r²SCAN on HSE06 geometries gives the O–P complex (O$_{\mathrm{i}}$–P$_{\mathrm{Si}}$) in α-quartz silicon(IV) oxide in P3$_{2}$21, no. 154 (charge 0, spin 1/2, about C2 symmetry) a spin population summed over all O atoms of 1.02 electrons, a spin population summed over all P atoms of -0.02 electrons and a spin population summed over all Si atoms of 0.00 electrons.